Calculated properties

Q: What does PBEsol give for selenium at the sulfur position (SeS) in rhombohedral S1 Sb1 Sc2 (#166) (1/7 substitution)?
A: The substitution energy E_sub is 0.5 eV.